Formula	Case	Functional	Remark	Result
H interstitial near the Si(001) interface with HfO₂	3.7 Å into the Si from interface 1, the upper (001) face of Si against HfO2, bonded to 2 Si at charge +1, bonded to 1 Si at charge -1, Fermi level at the VBM of Si, against H2 molecules	HISS	one site in one model; not checked against measurements	formation energy (charge +1) 0.55 eV; formation energy (charge 0) 1.63 eV
SiHCH₃ on the Si-terminated (110) surface of Mo₃Si	-	optB88-vdW//rev-vdW-DF2	the same calculation in rev-vdW-DF2 missed its lab check; some starts fell apart, so it may be short-lived	formation energy (against CH4(g), SiH4(g) and H2(g)) -0.74 eV
amorphous In-Ga-Zn-O (In:Ga:Zn = 1:1:2)	Ga atom (bonded to 4 O at 1.80 to 1.92 Å) (the lower in coupling of 2 such), sample 2, generated by quenching, no defect introduced	r²SCAN with semicore states	such values missed their lab check; a learned potential made the glass	quadrupole coupling C_Q of ⁷¹Ga 24.7 MHz
gaseous ReO2(NMe2)	name: (dimethylamido)dioxorhenium	ωB97M-V without VV10//ωB97X-D3(BJ)	-	dipole moment 6.15 D